With r2SCAN+rVV10, we obtain for SiHMe3 adsorbed on a free sheet of graphene (non-dissociative adsorption, θ = 0.77 nm⁻²) a substrate deformation energy E_def,sub of 0.00 eV, a distortion energy of the adsorbate, E_dist,ads of 0.00 eV, an interaction energy of the strained adsorbate and surface in the distortion/interaction analysis of -0.32 eV and an Ec^nl contribution to E_ads of -0.23 eV.

With r2SCAN+rVV10, we obtain for HCOOH adsorbed on bare α-Al2O3(0001) (coverage 0.73 per nm², intact) (remark: at best metastable, as a reacted form is lower in r2SCAN+rVV10) a substrate deformation energy E_def,sub of 0.33 eV, a distortion energy of the adsorbate, E_dist,ads of 0.10 eV, an interaction energy of the strained adsorbate and surface in the distortion/interaction analysis of -1.96 eV, an Ec^nl contribution to E_ads of -0.17 eV, a ΔZPE of adsorption of 0.07 eV and a largest harmonic wavenumber of the adsorbed species of 3682 cm^-1.

With r2SCAN+rVV10, we obtain for W(NtBu)2(NMe2)2 adsorbed on Ru(0001), with a quarter layer of O in hcp hollows (2×2) (non-dissociative adsorption, θ = 0.57 nm⁻²) a substrate deformation energy E_def,sub of 1.17 eV, a distortion energy of the adsorbate, E_dist,ads of 3.72 eV, an interaction energy of the strained adsorbate and surface in the distortion/interaction analysis of -8.14 eV and an Ec^nl contribution to E_ads of -1.81 eV.

Calculations on Ti(OMe)4 adsorbed on α-cristobalite SiO2(101) with 4.9 single silanols per nm² (non-dissociative adsorption, θ = 0.61 nm⁻²) with r2SCAN+rVV10 yield a substrate deformation energy E_def,sub of 0.36 eV, a distortion energy of the adsorbate, E_dist,ads of 0.14 eV, an interaction energy of the strained adsorbate and surface in the distortion/interaction analysis of -1.71 eV and an Ec^nl contribution to E_ads of -0.43 eV.

With r2SCAN+rVV10, we obtain for clean p(2×2) Ge(100) with tilted (buckled) surface dimers and adsorbed WOCl4 (non-dissociative adsorption, θ = 0.78 nm⁻²) (remark: at best metastable, as a reacted form is lower in r2SCAN+rVV10) a substrate deformation energy E_def,sub of 0.51 eV, a distortion energy of the adsorbate, E_dist,ads of 1.85 eV, an interaction energy of the strained adsorbate and surface in the distortion/interaction analysis of -3.90 eV, an Ec^nl contribution to E_ads of -0.51 eV, a ΔZPE of adsorption of 0.00 eV and a largest harmonic wavenumber of the adsorbed species of 962 cm^-1.

With r2SCAN+rVV10, we obtain for NF3 on the (0001) face of β-Si3N4 with surface densities of 6.0 nm⁻² F and 6.0 nm⁻² NH (non-dissociative adsorption, θ = 0.67 nm⁻²) a substrate deformation energy E_def,sub of 0.00 eV, a distortion energy of the adsorbate, E_dist,ads of 0.00 eV, an interaction energy of the strained adsorbate and surface in the distortion/interaction analysis of -0.28 eV, an Ec^nl contribution to E_ads of -0.17 eV, a ΔZPE of adsorption of 0.02 eV and a largest harmonic wavenumber of the adsorbed species of 1050 cm^-1.

Calculations on NH3 on non-crystalline HfO2 with 6.7 F per nm² (non-dissociative adsorption, θ = 0.84 nm⁻²) with r2SCAN+rVV10 (remark: one small patch, and a learned potential made the glass; the surface is metastable, as it has a lower form; a bond of the surface opens) yield a substrate deformation energy E_def,sub of 0.26 eV, a distortion energy of the adsorbate, E_dist,ads of 0.01 eV, an interaction energy of the strained adsorbate and surface in the distortion/interaction analysis of -1.90 eV, an Ec^nl contribution to E_ads of -0.12 eV, a ΔZPE of adsorption of 0.13 eV and a largest harmonic wavenumber of the adsorbed species of 3571 cm^-1.

Calculations on atomic Cl adsorbed on AlN(0001), with three F for every four top Al atoms (1.00/nm² coverage) with r2SCAN+rVV10 (remark: the slab has an unscreened polarization field; a bond of the surface opens) yield a substrate deformation energy E_def,sub of 3.01 eV, an interaction energy of the strained adsorbate and surface in the distortion/interaction analysis of -4.77 eV, an Ec^nl contribution to E_ads of -0.20 eV, a ΔZPE of adsorption of 0.03 eV and a largest harmonic wavenumber of the adsorbed species of 354 cm^-1.

With r2SCAN+rVV10, we obtain for pyrrolidine adsorbed on bare Cu(111) (coverage 1.14 per nm², intact) a substrate deformation energy E_def,sub of 0.10 eV, a distortion energy of the adsorbate, E_dist,ads of 0.03 eV, an interaction energy of the strained adsorbate and surface in the distortion/interaction analysis of -1.37 eV and an Ec^nl contribution to E_ads of -0.44 eV.

With r2SCAN+rVV10, we obtain for atomic Br adsorbed on TiN(111), with a full layer of NH in the places of the next N (1.08/nm² coverage) (remark: an idealized termination) a substrate deformation energy E_def,sub of 0.24 eV, an interaction energy of the strained adsorbate and surface in the distortion/interaction analysis of -2.94 eV, an Ec^nl contribution to E_ads of -0.13 eV, a ΔZPE of adsorption of 0.01 eV and a largest harmonic wavenumber of the adsorbed species of 110 cm^-1.

With r2SCAN+rVV10, we obtain for AlCl3 adsorbed on OH-terminated amorphous Ta2O5 (4.7 OH nm⁻²) (non-dissociative adsorption, θ = 0.79 nm⁻²) (remark: partly dissociated, with a bond stretched by over 18%; one small patch, and a learned potential made the glass; the surface is metastable, as it has a lower form) a substrate deformation energy E_def,sub of 1.99 eV, a distortion energy of the adsorbate, E_dist,ads of 2.48 eV, an interaction energy of the strained adsorbate and surface in the distortion/interaction analysis of -7.10 eV, an Ec^nl contribution to E_ads of -0.45 eV, a ΔZPE of adsorption of 0.04 eV and a largest harmonic wavenumber of the adsorbed species of 596 cm^-1.

With r2SCAN+rVV10, we obtain for H2S on C-type (bixbyite) In2O3(111) after fluorination to 3.4 bridging F per square nanometre (non-dissociative adsorption, θ = 0.56 nm⁻²) (remark: at best metastable, as a reacted form is lower in r2SCAN+rVV10) a substrate deformation energy E_def,sub of 0.16 eV, a distortion energy of the adsorbate, E_dist,ads of 0.02 eV, an interaction energy of the strained adsorbate and surface in the distortion/interaction analysis of -1.06 eV, an Ec^nl contribution to E_ads of -0.18 eV, a ΔZPE of adsorption of 0.07 eV and a largest harmonic wavenumber of the adsorbed species of 2675 cm^-1.

Calculations on Zr(NMe2)4 adsorbed on Si(100)-(2×1), with one H on each dimer atom (non-dissociative adsorption, θ = 0.85 nm⁻²) with r2SCAN+rVV10 yield a substrate deformation energy E_def,sub of 0.01 eV, a distortion energy of the adsorbate, E_dist,ads of 0.02 eV, an interaction energy of the strained adsorbate and surface in the distortion/interaction analysis of -0.67 eV and an Ec^nl contribution to E_ads of -0.52 eV.

With r2SCAN+rVV10, we obtain for Si2H6 adsorbate on hexagonal La2O3(0001) bearing 10.0 OH per nm² from hydroxylation (non-dissociative adsorption, θ = 0.83 nm⁻²) (remark: one of several forms of this termination; the surface is metastable, as it has a lower form) a substrate deformation energy E_def,sub of 0.02 eV, a distortion energy of the adsorbate, E_dist,ads of 0.01 eV, an interaction energy of the strained adsorbate and surface in the distortion/interaction analysis of -0.58 eV and an Ec^nl contribution to E_ads of -0.31 eV.

Calculations on MeOH adsorbed on fluorinated rutile SnO2(110), with 4.7 terminal F and 4.7 bridging F per nm² (non-dissociative adsorption, θ = 0.78 nm⁻²) with r2SCAN+rVV10 yield a substrate deformation energy E_def,sub of 0.87 eV, a distortion energy of the adsorbate, E_dist,ads of 0.05 eV, an interaction energy of the strained adsorbate and surface in the distortion/interaction analysis of -1.79 eV, an Ec^nl contribution to E_ads of -0.23 eV, a ΔZPE of adsorption of 0.09 eV and a largest harmonic wavenumber of the adsorbed species of 3434 cm^-1.

With r2SCAN+rVV10, we obtain for the Hf precursor TDMAH adsorbed on a bare (111)-oriented Pt substrate (non-dissociative adsorption, θ = 0.94 nm⁻²) a substrate deformation energy E_def,sub of 0.26 eV, a distortion energy of the adsorbate, E_dist,ads of 3.04 eV, an interaction energy of the strained adsorbate and surface in the distortion/interaction analysis of -7.52 eV and an Ec^nl contribution to E_ads of -1.45 eV.

With r2SCAN+rVV10, we obtain for C2H6(ads) on bare β-phase Ga2O3(010) (non-dissociative adsorption, θ = 0.73 nm⁻²) (remark: the surface is metastable, as it has a lower form) a substrate deformation energy E_def,sub of 0.07 eV, a distortion energy of the adsorbate, E_dist,ads of 0.07 eV, an interaction energy of the strained adsorbate and surface in the distortion/interaction analysis of -0.77 eV and an Ec^nl contribution to E_ads of -0.23 eV.

With r2SCAN+rVV10, we obtain for SiHMe3 adsorbed on 4H-SiC(0001), with one OH on each top Si atom (coverage 1.02 per nm², intact) (remark: an idealized termination) a substrate deformation energy E_def,sub of 0.00 eV, a distortion energy of the adsorbate, E_dist,ads of 0.01 eV, an interaction energy of the strained adsorbate and surface in the distortion/interaction analysis of -0.35 eV and an Ec^nl contribution to E_ads of -0.26 eV.

Calculations on C2H2 adsorbate on a distorted, bare cubic TaN(100) slab (non-dissociative adsorption, θ = 0.65 nm⁻²) with r2SCAN+rVV10 (remark: the thin slab distorts; the surface is metastable, as it has a lower form; a bond of the surface opens) yield a substrate deformation energy E_def,sub of 2.35 eV, a distortion energy of the adsorbate, E_dist,ads of 3.78 eV, an interaction energy of the strained adsorbate and surface in the distortion/interaction analysis of -8.78 eV, an Ec^nl contribution to E_ads of -0.23 eV, a ΔZPE of adsorption of 0.12 eV and a largest harmonic wavenumber of the adsorbed species of 3005 cm^-1.

Calculations on SiMe3Cl adsorbed on bare α-MoO3(010) (non-dissociative adsorption, θ = 0.77 nm⁻²) with r2SCAN+rVV10 (remark: at best metastable, as a reacted form is lower in r2SCAN+rVV10) yield a substrate deformation energy E_def,sub of 0.02 eV, a distortion energy of the adsorbate, E_dist,ads of 0.01 eV, an interaction energy of the strained adsorbate and surface in the distortion/interaction analysis of -0.38 eV and an Ec^nl contribution to E_ads of -0.28 eV.

Calculations on ZrCl4 on the fluorinated rutile TiO2(110) surface carrying 5.2 terminal and 5.2 bridging F atoms per nm² (non-dissociative adsorption, θ = 0.87 nm⁻²) with r2SCAN+rVV10 (remark: the surface is metastable, as it has a lower form) yield a substrate deformation energy E_def,sub of 1.98 eV, a distortion energy of the adsorbate, E_dist,ads of 1.47 eV, an interaction energy of the strained adsorbate and surface in the distortion/interaction analysis of -4.16 eV, an Ec^nl contribution to E_ads of -0.47 eV, a ΔZPE of adsorption of 0.03 eV and a largest harmonic wavenumber of the adsorbed species of 397 cm^-1.

Calculations on CoCp(CO)2 adsorbed on bare C54-TiSi2(001) (non-dissociative adsorption, θ = 0.64 nm⁻²) with r2SCAN+rVV10 (remark: the thin slab distorts; the surface is metastable, as it has a lower form; at best metastable, as a reacted form is lower in r2SCAN+rVV10; a bond of the surface opens) yield a substrate deformation energy E_def,sub of 0.47 eV, a distortion energy of the adsorbate, E_dist,ads of 5.35 eV, an interaction energy of the strained adsorbate and surface in the distortion/interaction analysis of -9.11 eV and an Ec^nl contribution to E_ads of -0.68 eV.

Calculations on H2O adsorbed on bare wurtzite ZnO(10-10) (coverage 0.75 per nm², intact) with r2SCAN+rVV10 yield a substrate deformation energy E_def,sub of 0.26 eV, a distortion energy of the adsorbate, E_dist,ads of 0.13 eV, an interaction energy of the strained adsorbate and surface in the distortion/interaction analysis of -1.67 eV, an Ec^nl contribution to E_ads of -0.11 eV, a ΔZPE of adsorption of 0.09 eV and a largest harmonic wavenumber of the adsorbed species of 3838 cm^-1.

With r2SCAN+rVV10, we obtain for SiHMe3 adsorbed on Mo(110), with half a layer of O in threefold hollows (2×1) (coverage 0.89 per nm², intact) (remark: at best metastable, as a reacted form is lower in r2SCAN+rVV10) a substrate deformation energy E_def,sub of 0.07 eV, a distortion energy of the adsorbate, E_dist,ads of 0.13 eV, an interaction energy of the strained adsorbate and surface in the distortion/interaction analysis of -1.14 eV and an Ec^nl contribution to E_ads of -0.45 eV.